Pt substituted for one Ti atom 0.2 Å below the TiN(100) surface by rev-vdW-DF2 -> Δz of Pt from the topmost clean-surface atoms (positive outward) 0.29 angstrom, Δr(Pt) relative to the lattice site 0.46 angstrom, Pt–N NN distance 2.17 angstrom, net charge on platinum (Bader partitioning) 0.46 e, max. host atom displacement 0.17 angstrom